DFT-r2SCAN run on dizinc stannate (space group P4_122), As_O defect, 8d site, nearest neighbors 3 Zn + 1 Sn, mean bond length 2.04 Å finished: Bader charge of the As atom (defect charge +5) = 1.77 e, Bader charge of the As atom (defect charge +3) = 0.79 e, Bader charge of the As atom (defect charge +2) = 0.25 e, Bader charge of the As atom (defect charge 0) = -0.56 e, Bader charge of the As atom (defect charge -1) = -0.84 e